| compound | space group | system | method | result |
|---|---|---|---|---|
| Zn₃HgSTe₃ | Amm2 | - | r2SCAN+rVV10 | formation energy from the elements -0.49 eV per atom |
| ilmenite-type LiNbO3 | R-3 | V substituting for Nb, 1 in 8 | DFT-HSE06 | substitution energy 1.36 eV |
| Pb₂SeTe (100) | I4₁/amd | t_film = 12.6 Å | DFT-r2SCAN | electron affinity (EA) 3.44 eV |
| NbCaB₄ (112̄0) | P6/mmm | t_film = 6.2 Å | HSE12s | near-Fermi-level density of states (DOS, window half-width ≈ 0.2 eV) 0.348 states/eV per atom |